Computed values

According to r2SCAN meta-GGA, Cu substituting for Ti at the Σ13 (510)[001] symmetric tilt grain boundary in rock-salt TiN (A = 0.91 nm² per solute) (remark: not checked against measurements; the solute relaxes over 1 Å off that site) has a segregation energy from a substitutional site in bulk TiN (negative if bound) (most stable site) of -0.78 eV.